r2SCAN+rVV10 predicts that CsTlPdCl4 (space group Pmmm) has a Pd 4d-band center vs. VBM (occupied states) of -1.59 eV, a Cl 3p electron count per atom (filled states) of 5.5 and a Cl 3p-band center vs. VBM (occupied states) of -2.35 eV.
r2SCAN+rVV10 predicts that BaIn<sub>2</sub>Te<sub>4</sub> (space group #125) has a Te 5s-band center vs. VBM (occupied states) of -10.20 eV, a Te 5p electron count per atom (filled states) of 4.6 and a Te 5p-band center vs. VBM (occupied states) of -1.57 eV.
r2SCAN+rVV10 predicts that CsSnICl<sub>2</sub> (space group #11) has an I 5p-band center vs. VBM (occupied states) of -1.33 eV, a Cl 3p electron count per atom (filled states) of 5.5 and a Cl 3p-band center vs. VBM (occupied states) of -2.56 eV.
r2SCAN+rVV10 predicts that potassium uranium sulfide (K4US5) (space group No. 79) has a S 3p-band center vs. VBM (occupied states) of -1.35 eV.
r2SCAN+rVV10 predicts that RbAuPuS<sub>3</sub> (space group #63) has a Pu 5f-band center vs. VBM (occupied states) of -1.40 eV, a S 3p electron count per atom (filled states) of 4.6 and a S 3p-band center vs. VBM (occupied states) of -2.72 eV.
r2SCAN+rVV10 gives GaTa<sub>4</sub>Te<sub>6</sub>Se<sub>2</sub> (space group #44) a Te 5s-band center vs. VBM (occupied states) of -11.62 eV, a Te 5p electron count per atom (filled states) of 4.3, a Te 5p-band center vs. VBM (occupied states) of -3.18 eV, a Se 4p electron count per atom (filled states) of 4.3 and a Se 4p-band center vs. VBM (occupied states) of -3.71 eV.
r2SCAN meta-GGA gives EuIr2P2 (space group P3221) a P 3p-band center vs. VBM (occupied states) of -5.17 eV.
r2SCAN+U+rVV10 predicts that NaTlFeBr<sub>5</sub> (space group #15) has a Br 4p-band center vs. VBM (occupied states) of -1.55 eV.
r2SCAN+rVV10 gives Ac<sub>6</sub>CdGe<sub>2</sub>S<sub>14</sub> (space group #143) a Ge 4s-band center vs. VBM (occupied states) of -9.74 eV, a Ge 4p electron count per atom (filled states) of 2.2, a S 3p electron count per atom (filled states) of 4.6 and a S 3p-band center vs. VBM (occupied states) of -1.83 eV.
r2SCAN+rVV10 gives Sr3GaAs3 (space group Pnma) an As 4p-band center vs. VBM (occupied states) of -1.51 eV.
r2SCAN+rVV10 predicts that Tl3NpSb2Te6 (space group C2/m) has a Te 5p-band center vs. VBM (occupied states) of -2.39 eV.
r2SCAN+rVV10 gives CmIBr<sub>2</sub> (space group #12) a Br 4p-band center vs. VBM (occupied states) of -1.80 eV.
r2SCAN meta-GGA gives Cu2Al2SeS3 (space group C2) a S 3p-band center vs. VBM (occupied states) of -4.33 eV.
r2SCAN+rVV10 gives AuSbSe<sub>3</sub> (space group #12) a Se 4p-band center vs. VBM (occupied states) of -2.94 eV.
r2SCAN meta-GGA predicts that Rb<sub>2</sub>Cu<sub>2</sub>PuS<sub>4</sub> (space group #12) has a Pu 5f-band center vs. VBM (occupied states) of -1.43 eV, a S 3p electron count per atom (filled states) of 4.8 and a S 3p-band center vs. VBM (occupied states) of -3.05 eV.
r2SCAN+rVV10 gives K2AcSbTe4 (space group P2/m) a Sb 5s-band center vs. VBM (occupied states) of -8.13 eV, a Sb 5p electron count per atom (filled states) of 2.5, a Te 5s electron count per atom (filled states) of 1.8, a Te 5s-band center vs. VBM (occupied states) of -9.88 eV, a Te 5p electron count per atom (filled states) of 4.7 and a Te 5p-band center vs. VBM (occupied states) of -1.30 eV.
r2SCAN meta-GGA predicts that CuInSeS (space group #9) has a Se 4p-band center vs. VBM (occupied states) of -3.58 eV, a S 3p electron count per atom (filled states) of 4.8 and a S 3p-band center vs. VBM (occupied states) of -4.16 eV.
r2SCAN+rVV10 gives ScTeCl (space group #59) a Cl 3p-band center vs. VBM (occupied states) of -4.59 eV.
r2SCAN+rVV10 predicts that Li<sub>3</sub>AgTh<sub>2</sub>Te<sub>6</sub> (space group #12) has a Te 5s-band center vs. VBM (occupied states) of -10.44 eV, a Te 5p electron count per atom (filled states) of 4.7 and a Te 5p-band center vs. VBM (occupied states) of -2.06 eV.
r2SCAN+rVV10 predicts that Rb<sub>3</sub>AlAs<sub>2</sub> (space group #72) has an As 4p-band center vs. VBM (occupied states) of -1.44 eV.
r2SCAN+rVV10 gives SrGeAs<sub>2</sub> (space group #15) an As 4p-band center vs. VBM (occupied states) of -2.24 eV.
r2SCAN+rVV10 predicts that Rb<sub>2</sub>NpS<sub>4</sub> (space group #139) has a S 3p-band center vs. VBM (occupied states) of -1.84 eV.
r2SCAN+rVV10 gives Rb<sub>2</sub>LiAlSb<sub>2</sub> (space group #72) a Sb 5p-band center vs. VBM (occupied states) of -1.47 eV.
r2SCAN+U+rVV10 gives Tl<sub>4</sub>MnCl<sub>6</sub> (space group #128) a Cl 3p-band center vs. VBM (occupied states) of -2.10 eV.